{"formula": "CsAgBiCl6", "sg": "C2", "xc": "DFT (PBEsol)", "formation energy [eV/atom]": -1.06}
{"formula": "Hf5In", "sg": "P-62m", "xc": "MACE-MPA-0 (machine-learned potential)", "elastic constant C44 [GPa]": 51.50, "Poisson's ratio (Hill average)": 0.326, "longitudinal speed of sound in a polycrystal [km/s]": 3.711, "transverse speed of sound in a polycrystal [km/s]": 1.887, "elastic Debye temperature [K]": 224.5}